Calculated properties

At the hybrid DFT (HSE06) level, monoclinic Sr2UNpS6 [P2_1/c] shows a theoretical smallest valence-to-conduction band separation at the same k-point of 2.02 eV.
At the DFT (r2SCAN) level, monoclinic BaLa3Au4 [Pm] shows an Au 5d electron count per atom (filled states) of 9.6 and an occupied Au 5d band center relative to the Fermi level of -4.91 eV.
According to r2SCAN shifted to the HSE06 gap, pyrochlore Er2Ru2O7 has an α at 589 nm (direct transitions only) of 9.7 per μm and an ideal solar cell efficiency η (thickness L = 0.5 μm, direct absorption) of 21.3 %.
According to DFT (r2SCAN), Fr2KAm2Si4O14 [Cmmm] has a mean Bader effective charge Q_B of Fr of 0.91 e, a mean Bader effective charge Q_B of K of 0.85 e, a mean Bader effective charge Q_B of Am of 2.52 e, a mean Bader effective charge Q_B of Si of 3.33 e and a mean Bader effective charge Q_B of O of -1.50 e.
At the DFT (r2SCAN) level, the 155Gd Mössbauer spectrum of Gd3Mg3CuAl2 [P-62m] shows a gadolinium isomer shift δ_IS (rel. to source in SmPd3 matrix) of 0.36 mm/s, an electric quadrupole interaction parameter eQV_zz for gadolinium of -4.44 mm/s and an EFG V_zz (Gd) of -10.1 ×10²¹ V/m².
At the r2SCAN+rVV10 level, orthorhombic CaCuScTe3 [Pnma] shows an energy separation between the two highest valence bands of 0.00 eV.
According to DFT (r2SCAN), tetragonal La2Pd3CuSb4 [P-4m2] has a Cu 3d electron count per atom (filled states) of 9.8, an occupied Cu 3d band center relative to the Fermi level of -3.24 eV, a Sb 5s electron count per atom (filled states) of 1.6, an occupied Sb 5s band center relative to the Fermi level of -9.93 eV, a Sb 5p electron count per atom (filled states) of 3.5 and an occupied Sb 5p band center relative to the Fermi level of -3.62 eV.
At the DFT (r2SCAN) level, monoclinic Zn2InO2(PO4) [C2/c] shows a formation enthalpy of -1.98 eV per atom.
According to hybrid DFT (HSE06), orthorhombic SnTaV2O8 [Cmmm] has a theoretical band gap of 0.71 eV.
At the r2SCAN+rVV10 level, triclinic CmBr2Cl6 [P-1] shows a magnitude of the Cm spin magnetic moment with spin-orbit coupling of 6.31 μB and a net spin magnetic moment including spin–orbit interaction of 5.92 μB per formula unit.
At the hybrid DFT (HSE06) level, Sr2Ag2BiAs [P-6m2] shows a theoretical band gap of 0.00 eV.
At the DFT (r2SCAN) level, hexagonal CaNi3Cu2 [P6/mmm] shows a V/N of 13.8 Å³/atom.
According to DFT (r2SCAN), tetragonal ScCuP2 [P4/nmm] has a Cu–P nearest-neighbor distance of 2.38 Å, a closest P–P contact distance of 2.53 Å and a Sc–P nearest-neighbor distance of 2.72 Å.
At the r2SCAN+rVV10 level, orthorhombic Ca2LaCuSe4 [Cmcm] shows an average Bader volume per Ca atom of 13.3 Å³, an average Bader volume per La atom of 22.5 Å³, an average Bader volume per Cu atom of 14.6 Å³ and an average Bader volume per Se atom of 33.1 Å³.
At the r2SCAN+U level, trigonal KCeCr2O8 [P-3m1] shows an EFG V_zz (K) of -1.73 ×10²¹ V/m², an asymmetry parameter of the electric field gradient at K of 0.00, a K NQCC (absolute value) of 2.53 MHz, a highest K NQR frequency of 1.26 MHz, an EFG V_zz (Cr) of -0.91 ×10²¹ V/m² and an asymmetry parameter of the electric field gradient at Cr of 0.00.
At the DFT (r2SCAN) level, orthorhombic RhPdZnIn [Pmmm] shows a Pd–Zn nearest-neighbor distance of 2.71 Å and a Rh–In nearest-neighbor distance of 2.71 Å.